First-principles data

Task: estimate the harmonic transition-state theory on r2SCAN+rVV10//rev-vdW-DF2 result for the reaction MoO2(CH3C(O)CHC(CH2)O)(acac)* → MoO2(acac)* + CH3C(O)CHC(CH2)O* on Mo(321) (acac: acetylacetonate) (remark: the same calculation in rev-vdW-DF2 missed its lab check on barriers; the barrier may be far too high, as the path may not begin at the reactant's lowest pose; an earlier saddle may be higher).
Answer: log10 of the rate constant of the forward reaction in s⁻¹ at 200 °C 4.9, log10 of the rate constant of the forward reaction in s⁻¹ at 300 °C 6.4, log10 of the rate constant of the forward reaction in s⁻¹ at 400 °C 7.4 and common logarithm of the rate constant of the back reaction in s⁻¹ per site, at 300 °C and unit coverages -4.8

Q: What does harmonic transition-state theory on optB88-vdW//rev-vdW-DF2 give for the reaction Ti(HN(CH3)2)Cp(NH)* → TiCp(NH)* + HN(CH3)2* on N/Ti-terminated TiN(100) (remark: the same calculation in rev-vdW-DF2 missed its lab check on barriers; no saddle, as the path falls straight to the products)?
A: The log10 of the rate constant of the forward reaction in s⁻¹ at 200 °C is 10.6, the log10 of the rate constant of the forward reaction in s⁻¹ at 300 °C is 11.2, the log10 of the rate constant of the forward reaction in s⁻¹ at 400 °C is 11.5 and the common logarithm of the rate constant of the back reaction in s⁻¹ per site, at 300 °C and unit coverages is 9.1.

Q: What does harmonic transition-state theory on RPBE//rev-vdW-DF2 give for cyclo[C(CH2CH3)(O)CCCHCH]* + O* → cyclo[C(CH2CH3)(O)CCCCH]* + OH* on Ru(10-15)?
A: The log10 of the forward rate constant in s⁻¹ at 200 °C, per site at unit coverages is -4.5, the log10 of the forward rate constant in s⁻¹ at 300 °C, per site at unit coverages is -1.4, the log10 of the forward rate constant in s⁻¹ at 400 °C, per site at unit coverages is 0.9 and the common logarithm of the rate constant of the back reaction in s⁻¹ per site, at 300 °C and unit coverages is 1.6.

Task: estimate the harmonic transition-state theory on optB88-vdW//rev-vdW-DF2 result for MoI2(ad) → MoI(ad) + I(ad) on β-Mo2N(001) (Mo/N-terminated) (remark: the same calculation in rev-vdW-DF2 missed its lab check on barriers; the program warned about an electronic state).
Answer: log10 of the rate constant of the forward reaction in s⁻¹ at 200 °C 11.4, log10 of the rate constant of the forward reaction in s⁻¹ at 300 °C 11.6 and log10 of the rate constant of the forward reaction in s⁻¹ at 400 °C 11.7

Task: estimate the harmonic transition-state theory on optB88-vdW//rev-vdW-DF2 result for the elementary step SiCl2N(C(CH3)(NCH3))(CH3)* → SiClN(C(CH3)(NCH3))(CH3)* + Cl* on the nickel-terminated (100) surface of δ-Ni2Si (lattice parameters b < a < c) (remark: the same calculation in rev-vdW-DF2 missed its lab check on barriers).
Answer: log10 of the rate constant of the forward reaction in s⁻¹ at 200 °C 7.9, log10 of the rate constant of the forward reaction in s⁻¹ at 300 °C 8.6, log10 of the rate constant of the forward reaction in s⁻¹ at 400 °C 9.1 and common logarithm of the rate constant of the back reaction in s⁻¹ per site, at 300 °C and unit coverages 6.3

Task: estimate the harmonic transition-state theory on optB88-vdW//rev-vdW-DF2 result for the reaction cyclo[CH(Si)CHCHCHCH]* → (Cp)* + Si* on Si-terminated C54-TiSi2(111) (remark: the same calculation in rev-vdW-DF2 missed its lab check on barriers; the surface itself rearranges).
Answer: log10 of the rate constant of the forward reaction in s⁻¹ at 200 °C 11.7, log10 of the rate constant of the forward reaction in s⁻¹ at 300 °C 12.2, log10 of the rate constant of the forward reaction in s⁻¹ at 400 °C 12.5 and common logarithm of the rate constant of the back reaction in s⁻¹ per site, at 300 °C and unit coverages 8.7

Task: estimate the harmonic transition-state theory on r2SCAN+rVV10//rev-vdW-DF2 result for TaI3(ads) → TaI2(ads) + I(ads) on Al-terminated Al3Ta(110) (remark: the same calculation in rev-vdW-DF2 missed its lab check on barriers).
Answer: log10 of the rate constant of the forward reaction in s⁻¹ at 200 °C 8.5, log10 of the rate constant of the forward reaction in s⁻¹ at 300 °C 9.2, log10 of the rate constant of the forward reaction in s⁻¹ at 400 °C 9.6 and common logarithm of the rate constant of the back reaction in s⁻¹ per site, at 300 °C and unit coverages 9.1

Task: estimate the harmonic transition-state theory on optB88-vdW//rev-vdW-DF2 result for CH2OH(ads) → CHOH(ads) + H(ads) on the Co(0001) surface (remark: the same calculation in rev-vdW-DF2 missed its lab check on barriers).
Answer: log10 of the rate constant of the forward reaction in s⁻¹ at 200 °C 9.3, log10 of the rate constant of the forward reaction in s⁻¹ at 300 °C 10.0, log10 of the rate constant of the forward reaction in s⁻¹ at 400 °C 10.5 and common logarithm of the rate constant of the back reaction in s⁻¹ per site, at 300 °C and unit coverages 7.2

Q: What does harmonic transition-state theory on RPBE//rev-vdW-DF2 give for the surface reaction AlH(Me-amd)(ads) → AlH(ads) + Me-amd(ads) on Cu(111) (Me-amd: N,N'-dimethylacetamidinate) (remark: DFT didn't follow the whole path)?
A: The log10 of the rate constant of the forward reaction in s⁻¹ at 200 °C is -6.4, the log10 of the rate constant of the forward reaction in s⁻¹ at 300 °C is -3.3, the log10 of the rate constant of the forward reaction in s⁻¹ at 400 °C is -1.0 and the common logarithm of the rate constant of the back reaction in s⁻¹ per site, at 300 °C and unit coverages is 10.7.

Q: What does harmonic transition-state theory on RPBE//rev-vdW-DF2 give for Ta(HI)(NH)I2* dissociation into Ta(NH)I2* + HI* on the nitrogen-terminated (10-11) surface of ε-TaN (remark: only an estimate, as no saddle converged)?
A: The log10 of the rate constant of the forward reaction in s⁻¹ at 200 °C is 13.0, the log10 of the rate constant of the forward reaction in s⁻¹ at 300 °C is 13.1, the log10 of the rate constant of the forward reaction in s⁻¹ at 400 °C is 13.1 and the common logarithm of the rate constant of the back reaction in s⁻¹ per site, at 300 °C and unit coverages is 3.1.

Q: What does harmonic transition-state theory on optB88-vdW//rev-vdW-DF2 give for Ni(CO)3(a) → Ni(CO)2(a) + CO(a), NiAl(110), Al/Ni termination (remark: the same calculation in rev-vdW-DF2 missed its lab check on barriers)?
A: The log10 of the rate constant of the forward reaction in s⁻¹ at 200 °C is 9.8, the log10 of the rate constant of the forward reaction in s⁻¹ at 300 °C is 10.3, the log10 of the rate constant of the forward reaction in s⁻¹ at 400 °C is 10.6 and the common logarithm of the rate constant of the back reaction in s⁻¹ per site, at 300 °C and unit coverages is 9.2.

Q: What does harmonic transition-state theory on r2SCAN+rVV10//rev-vdW-DF2 give for cyclo[C(CH3)CH2CH2CH2CH2]* → cyclo[C(CH3)CH2CH2CH2CH]* + H* on Rh(111) (remark: the same calculation in rev-vdW-DF2 missed its lab check on barriers; the slab's lower magnetic state isn't used)?
A: The log10 of the rate constant of the forward reaction in s⁻¹ at 200 °C is 10.7, the log10 of the rate constant of the forward reaction in s⁻¹ at 300 °C is 11.1, the log10 of the rate constant of the forward reaction in s⁻¹ at 400 °C is 11.3 and the common logarithm of the rate constant of the back reaction in s⁻¹ per site, at 300 °C and unit coverages is 4.8.

Task: estimate the harmonic transition-state theory on optB88-vdW//rev-vdW-DF2 result for the reaction (EtCp)* → cyclo[C(CHCH3)CHCHCHCH]* + H* on Si-terminated IrSi(011) (axes b < a < c) (remark: the same calculation in rev-vdW-DF2 missed its lab check on barriers).
Answer: log10 of the rate constant of the forward reaction in s⁻¹ at 200 °C 8.7, log10 of the rate constant of the forward reaction in s⁻¹ at 300 °C 9.3, log10 of the rate constant of the forward reaction in s⁻¹ at 400 °C 9.8 and common logarithm of the rate constant of the back reaction in s⁻¹ per site, at 300 °C and unit coverages 8.4

Q: What does harmonic transition-state theory on r2SCAN+rVV10//rev-vdW-DF2 give for breakdown of B2 already adsorbed on mixed aluminum/cobalt-terminated CoAl(110) into 2 adsorbed boron atoms (remark: the same calculation in rev-vdW-DF2 missed its lab check on barriers; the surface itself rearranges; the saddle has no imaginary mode on a rigid slab; the energy of spin polarization is rev-vdW-DF2's; the slab's lower magnetic state isn't used)?
A: The log10 of the rate constant of the forward reaction in s⁻¹ at 200 °C is 12.6, the log10 of the rate constant of the forward reaction in s⁻¹ at 300 °C is 12.8 and the log10 of the rate constant of the forward reaction in s⁻¹ at 400 °C is 12.9.

Task: estimate the harmonic transition-state theory on rev-vdW-DF2 result for cyclo[C(C)CCHCHCH]* → CCHCHCHCC* on Ir(211) (remark: this method missed its lab check on barriers).
Answer: log10 of the rate constant of the forward reaction in s⁻¹ at 200 °C 1.4, log10 of the rate constant of the forward reaction in s⁻¹ at 300 °C 3.5, log10 of the rate constant of the forward reaction in s⁻¹ at 400 °C 5.0 and log10 k_b(300 °C) in s⁻¹, backward reaction 2.9

Task: estimate the harmonic transition-state theory on r2SCAN+rVV10//rev-vdW-DF2 result for the dissociation of adsorbed C2H5 to adsorbed CH3CH and H on Sc/Si-terminated ScSi(010) (unit cell with c < a < b) (remark: the same calculation in rev-vdW-DF2 missed its lab check on barriers).
Answer: log10 of the rate constant of the forward reaction in s⁻¹ at 200 °C -3.8, log10 of the rate constant of the forward reaction in s⁻¹ at 300 °C -0.8, log10 of the rate constant of the forward reaction in s⁻¹ at 400 °C 1.3 and common logarithm of the rate constant of the back reaction in s⁻¹ per site, at 300 °C and unit coverages 5.6

Q: What does harmonic transition-state theory on r2SCAN+rVV10//rev-vdW-DF2 give for the dissociation of adsorbed Al(CH3CH(CH2)CH3)2Cl into adsorbed Al(CH3CH(CH2)CH3)2 and Cl on Al-terminated Al3Ti(110) (remark: the same calculation in rev-vdW-DF2 missed its lab check on barriers)?
A: The log10 of the rate constant of the forward reaction in s⁻¹ at 200 °C is 8.4, the log10 of the rate constant of the forward reaction in s⁻¹ at 300 °C is 9.2, the log10 of the rate constant of the forward reaction in s⁻¹ at 400 °C is 9.7, the common logarithm of the rate constant of the back reaction in s⁻¹ per site, at 300 °C and unit coverages is 9.5 and the log10 of the fraction of gas-phase collisions with the surface that lead to reaction at 300 °C is 0.0.

Q: What does harmonic transition-state theory on optB88-vdW//rev-vdW-DF2 give for the reaction CH2C(C)CH* → CH2CC* + CH* on Al-terminated RuAl(100) (remark: the same calculation in rev-vdW-DF2 missed its lab check on barriers)?
A: The log10 of the rate constant of the forward reaction in s⁻¹ at 200 °C is 0.7, the log10 of the rate constant of the forward reaction in s⁻¹ at 300 °C is 3.1, the log10 of the rate constant of the forward reaction in s⁻¹ at 400 °C is 4.7 and the common logarithm of the rate constant of the back reaction in s⁻¹ per site, at 300 °C and unit coverages is 3.1.

Task: estimate the harmonic transition-state theory on rev-vdW-DF2 result for the reaction Cu(acac)2* → Cu(acac)* + acac* on Al-terminated θ-CuAl2(001) precovered with 21.9 Cu per nm² (1.83 nm² cell, acac: acetylacetonate) (remark: this method missed its lab check on clean surfaces' barriers; the surface itself rearranges; the layer rearranges into a lower form than its reference; an adsorbed state may be short-lived; it may split as it lands; the barrier may be far too high, as the path may not begin at the reactant's lowest pose; counts from the reactant's rearranged layer; the layer is metastable; may be too fast, as any rise to the separated fragments isn't counted).
Answer: log10 of the rate constant of the forward reaction in s⁻¹ at 200 °C 9.2, log10 of the rate constant of the forward reaction in s⁻¹ at 300 °C 10.0 and log10 of the rate constant of the forward reaction in s⁻¹ at 400 °C 10.5

Task: estimate the harmonic transition-state theory on r2SCAN+rVV10//rev-vdW-DF2 result for the reaction Hf(NH)Cl4* + H* → Hf(NH)Cl3* + HCl* on Hf/N-terminated HfN(100) (remark: the same calculation in rev-vdW-DF2 missed its lab check on barriers; the program warned about an electronic state; only an estimate, as no saddle converged; a reactant or product has no intact minimum).
Answer: log10 of the forward rate constant in s⁻¹ at 200 °C, per site at unit coverages -19.9, log10 of the forward rate constant in s⁻¹ at 300 °C, per site at unit coverages -14.0 and log10 of the forward rate constant in s⁻¹ at 400 °C, per site at unit coverages -9.9

Task: estimate the harmonic transition-state theory on rev-vdW-DF2 result for the reaction CH3CH(CH2)NC(CH2)NC(CH3)CH3* → CH3CH(CH2)NC(CH2)N* + CH3CCH3* on Ni/Si-terminated NiSi(111) (remark: this method missed its lab check on barriers; the surface itself rearranges).
Answer: log10 of the rate constant of the forward reaction in s⁻¹ at 200 °C 5.9, log10 of the rate constant of the forward reaction in s⁻¹ at 300 °C 7.5 and log10 of the rate constant of the forward reaction in s⁻¹ at 400 °C 8.7

Task: estimate the harmonic transition-state theory on optB88-vdW//rev-vdW-DF2 result for the reaction HCN* → CN* + H* on Si-terminated tetragonal MoSi2(112) (remark: the same calculation in rev-vdW-DF2 missed its lab check on barriers; the surface itself rearranges).
Answer: log10 of the rate constant of the forward reaction in s⁻¹ at 200 °C 0.5, log10 of the rate constant of the forward reaction in s⁻¹ at 300 °C 2.8 and log10 of the rate constant of the forward reaction in s⁻¹ at 400 °C 4.5

Task: estimate the harmonic transition-state theory on r2SCAN+rVV10//rev-vdW-DF2 result for the reaction Sc(MeCp)3* → Sc(MeCp)2* + (MeCp)* on Al/Sc-terminated Al3Sc(111) (remark: the same calculation in rev-vdW-DF2 missed its lab check on barriers; only an estimate, as no saddle converged).
Answer: log10 of the rate constant of the forward reaction in s⁻¹ at 200 °C 3.9, log10 of the rate constant of the forward reaction in s⁻¹ at 300 °C 5.4, log10 of the rate constant of the forward reaction in s⁻¹ at 400 °C 6.4, common logarithm of the rate constant of the back reaction in s⁻¹ per site, at 300 °C and unit coverages -1.2 and log10 of the fraction of gas-phase collisions with the surface that lead to reaction at 300 °C -0.2

Task: estimate the harmonic transition-state theory on rev-vdW-DF2 result for Si3H8(ads) → SiH3SiHSiH3(ads) + H(ads) on Si-terminated Mo3Si(110) (remark: this method missed its lab check on barriers; it probably has a faster way to split).
Answer: log10 of the rate constant of the forward reaction in s⁻¹ at 200 °C 9.0, log10 of the rate constant of the forward reaction in s⁻¹ at 300 °C 9.8, log10 of the rate constant of the forward reaction in s⁻¹ at 400 °C 10.3 and log10 of the fraction of gas-phase collisions with the surface that lead to reaction at 300 °C 0.0